Calculated properties

Within HSE06 on r2SCAN geometries, GaAs:B (F-43m, N_B = 6.9×10²⁰ cm⁻³, 3.12% of Ga sites) (periodic array of neutral dopants, at the undoped r2SCAN lattice, no spin-orbit coupling) (remark: not checked against measurements) is found to have an energy shift on doping of the lowest component of the split conduction band minimum of -0.106 eV, a spectral weight (split conduction band edge, lowest level) of 89 %, an energy shift on doping of the second-lowest component of the split conduction band minimum of 0.321 eV and a spectral weight of the second-lowest sublevel of the split CBM of 10 %.

Within LAK on r2SCAN geometries, GaSb (F-43m) with C on 1.56% of the Sb sites (2.7×10²⁰ cm⁻³) (periodic array of neutral dopants, at the undoped r2SCAN+rVV10 lattice, no spin-orbit coupling) (remark: not checked against measurements) is found to have an energy shift on doping of the lowest component of the split conduction band minimum of -0.306 eV, a spectral weight (split conduction band edge, lowest level) of 46 %, an energy shift on doping of the second-lowest component of the split conduction band minimum of 0.100 eV and a spectral weight of the second-lowest sublevel of the split CBM of 43 %.

MoS<sub>2</sub> (2H polytype, P63/mmc) containing 7.7×10²⁰ Hf atoms per cm³ on 4.17% of its Mo lattice sites (bulk layered crystal, periodic array of neutral dopants, at the undoped r2SCAN+rVV10 lattice, no spin-orbit coupling) was studied in LAK on r2SCAN+rVV10 geometries (remark: not checked against measurements; its carriers just fill a band of the ordered array, and might be free in a random alloy), where its energy shift on doping of the lowest component of the split conduction band minimum equals -0.023 eV, its spectral weight (split conduction band edge, lowest level) equals 25 %, its energy shift on doping of the second-lowest component of the split conduction band minimum equals 0.033 eV, its spectral weight of the second-lowest sublevel of the split CBM equals 33 %, its shift ΔE of the third-lowest CBM-derived level upon doping equals 0.090 eV and its weight of the third-lowest level split from the CBM equals 36 %.

Within LAK on r2SCAN geometries, ZnTe:N (F-43m, N_N = 2.8×10²⁰ cm⁻³, 1.56% of Te sites) (periodic array of neutral dopants, at the undoped r2SCAN+rVV10 lattice, no spin-orbit coupling) (remark: not checked against measurements; the conduction band edge is ill-defined) is found to have an energy shift on doping of the lowest component of the split conduction band minimum of -0.387 eV, a spectral weight (split conduction band edge, lowest level) of 44 %, an energy shift on doping of the second-lowest component of the split conduction band minimum of 0.146 eV and a spectral weight of the second-lowest sublevel of the split CBM of 49 %.